DFT results

Formula, Space group, System, measured, Functional, Calculated minimum direct band gap [eV]
γ-CuI, F-43m, -, band gap = 3.1 eV (zincblende), GW (G0W0@PBE), 1.722
KLaTe2, R-3m, +2% uniaxial strain along [1-100], -, HSE06@PBE, 2.887
Al₃BN₄, P-43m, -, -, DFT-r2SCAN, 4.013
TaSbO₅, P2/m, -, -, HSE06@PBE, 3.223
KLaO₂, R-3m, (10-10) plane strained biaxially by +1.2%, -, DFT-PBE, 3.835
wurtzite SiGe, -, under uniaxial strain of -0.75% in the [1-100] direction, -, DFT-HSE06, 1.151
Cd₂SeSO₈, Amm2, -, -, DFT-PBEsol, 2.542
Ge₂NI, -, two-dimensional crystal, -, DFT-PBE, 1.025